According to r2SCAN+rVV10, PbGeO4 (Cmmm) has a calculated band gap Eg of 0.00 eV.
At the HSE level, Ge1 N2 O1 Si1 (#8) ((100) plane strained biaxially by -0.75%) shows a calculated band gap Eg of 5.39 eV.
At the SCAN level, B1 Li1 (#194) (under +4.5% shear between [0001] and [1-100]) shows a calculated band gap Eg of 0.00 eV.
According to r²SCAN, C1 K1 N1 Se1 (#57) has a calculated band gap Eg of 4.05 eV.
When Ag1 In1 Mo2 O8 (phase not stated) is measured, the optical gap is 2.25 eV (powder, nanostructure, hydrothermal nanosheets, from absorption edge, UV-vis diffuse reflectance). At the HSE06@PBE level, Ag1 In1 Mo2 O8 (#82) (at p = 10 GPa) shows a calculated band gap Eg of 2.39 eV.
According to HSE06@PBE, GaBO2Te (Cc) has a calculated band gap Eg of 1.62 eV.
Experimentally, B1 N1 (hexagonal, P63/mmc) has a band gap of 6.0 eV. According to GLLB-SC, B1 N1 (#42) has a calculated band gap Eg of 6.02 eV.
According to HSE06@PBE, a sheet of Sb2 Se1 Te2 (+1% in-plane biaxial strain) (remark: doubtful: the step to a band edge, which was taken from another method's bands, may not hold here) has a calculated band gap Eg of 1.12 eV.